DFT results

Task: estimate the MS2 result for LiZrRhPb [F-43m, No. 216].
Answer: formation energy -0.60 eV/atom